We ran AM05 on Pb at the As position (next to 1 As, 2 Co and 1 Fe) in CoFeAs4 (P2/m) (1 in every 16 substituted) and found that its spin polarization P close to the Fermi level is 3.04 %, its total magnetic moment per cell is 0.496 μ_B and its maximum atom-resolved spin moment is 0.162 μ_B.

We ran r2SCAN on neutral antisite Mn on the Sb sublattice (4-fold site) in MnCaSb2 (P4/nmm) (32 atoms per supercell) (remark: not the ground state) and found that its spin polarization P close to the Fermi level is -8.10 % and its maximum atom-resolved spin moment is 4.420 μ_B.

When RhNi4 (I4/m) is calculated with r2SCAN, the spin polarization P close to the Fermi level is -68.22 % and the maximum atom-resolved spin moment is 0.813 μ_B.

We ran r2SCAN on Nb at the Sc position in Mn2Sc2CSi2 (I4/mmm) (1 in every 10 substituted) and found that its spin polarization P close to the Fermi level is 2.53 %.

When CuNi2(001) (I4_1/amd) (10.5 Å thick film) is calculated with HISS (remark: doubtful), the spin polarization P close to the Fermi level is 43.85 %.

When Rh3Cr(111) (Pm-3m) (4.3 Å thick film) is calculated with LDA, the spin polarization P close to the Fermi level is 36.58 % and the maximum atom-resolved spin moment is 2.091 μ_B.

We ran r2SCAN on the neutral vanadium vacancy in WV2CrN4 (P-6m2) (32 atoms per supercell) (remark: doubtful: the run may have ended in a false, metastable or unconverged electronic or spin state) and found that its spin polarization P close to the Fermi level is 23.90 %.

We ran LDA on Ir at the Pt position in PtScRa2O6 (Fm-3m) (1 in every 4 substituted) (remark: doubtful) and found that its spin polarization P close to the Fermi level is 3.36 % and its total magnetic moment per cell is 2.661 μ_B.

When In at the Al position (14-fold site) in Al3Fe4Si (P4/mmm) (1 in every 12 substituted) is calculated with PBEsol (remark: doubtful), the spin polarization P close to the Fermi level is -39.93 % and the total magnetic moment per cell is 6.751 μ_B.

We ran PBEsol on CuCoHf2 (P4/mmm) and found that its spin polarization P close to the Fermi level is -4.21 % and its maximum atom-resolved spin moment is 0.357 μ_B.

When the neutral Co vacancy in PtCoCa2N (P4/mmm) (30 atoms per supercell) is calculated with r2SCAN+rVV10 (remark: doubtful), the spin polarization P close to the Fermi level is -52.52 %, the total magnetic moment per cell is 6.994 μ_B and the maximum atom-resolved spin moment is 1.827 μ_B.

When a neutral N interstitial in Ba3CaIr2O9 (P-3m1) (30-atom cell) is calculated with HSE06, the spin polarization P close to the Fermi level is -98.88 %, the total magnetic moment per cell is 7 μ_B and the maximum atom-resolved spin moment is 1.100 μ_B.

When a (001) film of Al12Cr (~8 Å thick, outermost Al replaced by Ga) is calculated with r2SCAN, the spin polarization P close to the Fermi level is 8.77 %.

When a neutral vanadium self-interstitial in VMo3S6Se2 (Cm) (24 atoms per supercell) is calculated with rVV10, the spin polarization P close to the Fermi level is 7.34 %, the total magnetic moment per cell is 2.638 μ_B and the maximum atom-resolved spin moment is 1.884 μ_B.

When Ga4Co2Fe (I4/mmm) is calculated with r2SCAN (remark: doubtful), the spin polarization P close to the Fermi level is -40.02 % and the maximum atom-resolved spin moment is 1.980 μ_B.

When Ba3FeRuO8 (R3m) is calculated with PBEsol, the spin polarization P close to the Fermi level is 19.79 % and the maximum atom-resolved spin moment is 2.511 μ_B.

We ran HSE12s on Sc at the Zr position (6-fold site) in FeZr10Sb5 (C2) (1 in every 20 substituted) (remark: doubtful: the cells may be in different spin or electronic states, so their differences needn't come from the stated change) and found that its spin polarization P close to the Fermi level is -5.56 % and its total magnetic moment per cell is 5.435 μ_B.

We ran HSE06 on Pd5Fe2 (C2/c) (remark: doubtful: the cells may be in different spin or electronic states, so their differences needn't come from the stated change) and found that its spin polarization P close to the Fermi level is -52.50 % and its maximum atom-resolved spin moment is 3.695 μ_B.

We ran r2SCAN+rVV10 on Pb at the vanadium position in tetragonal spinel V2MnO4 (I4_1/amd) (1 in every 8 substituted) (remark: not the ground state) and found that its spin polarization P close to the Fermi level is 99.90 %, its total magnetic moment per cell is 33 μ_B and its maximum atom-resolved spin moment is 4.174 μ_B.

We ran HSE06 on Mn at the Ti position (site 2 of 2) in Al3AgTi2 (P3m1) (1 in every 8 substituted) and found that its spin polarization P close to the Fermi level is 3.46 %, its total magnetic moment per cell is 4.558 μ_B and its maximum atom-resolved spin moment is 4.233 μ_B.

We ran r2SCAN+rVV10 on Ti at the vanadium position (site 1 of 3) in Rh4RuV3 (Amm2) (1 in every 12 substituted) and found that its spin polarization P close to the Fermi level is 6.68 % and its maximum atom-resolved spin moment is 1.140 μ_B.

When Ti at the vanadium position in a sheet of VSe5 (1 in every 6 substituted) is calculated with r2SCAN+D3(BJ), the spin polarization P close to the Fermi level is 31.27 %, the total magnetic moment per cell is 4.957 μ_B and the maximum atom-resolved spin moment is 1.307 μ_B.

When Mo at the vanadium position in Pd6VTa (P4/mmm) (1 in every 4 substituted) is calculated with HSEsol (remark: doubtful: the average over energy may be far from the value at the Fermi level itself, and can even change the other way), the spin polarization P close to the Fermi level is 69.35 %.

When Co5Rh3Ir2 (P3m1) is calculated with PBEsol, the spin polarization P close to the Fermi level is -8.17 % and the maximum atom-resolved spin moment is 1.815 μ_B.